Simulation summary

At the r2SCAN level, Te substituting for Se in La2AsSe (P4/mmm) (1 in 8) shows a DOS within ~0.4 eV of EF of 0.384 states/eV per atom.
At the r2SCAN level, CsLi₃TaNb₃S₁₂ (R3̄, #148) shows a volume per atom of 20.0 Å³/atom.
According to r2SCAN, W substituting for Bi in Bi2Ge3O9 (P63/m) (1 in 4) has a total magnetic moment per cell of 3 Bohr magnetons.
At the PBEsol level, SrCaMg₈Ge₆ (I4/mmm, #139) shows a volume per atom of 22.1 Å³/atom.